1. MgHg2Te3 (Cc): DFT (PBEsol) average volume per atom 34.1 Å^3/atom
2. monoclinic NaGeSbO$_5$ (C2/c, #15), Ga on the Ge site (GaGe), sublattice concentration 1/6: r²SCAN+D3(BJ) substitutional energy 2.09 eV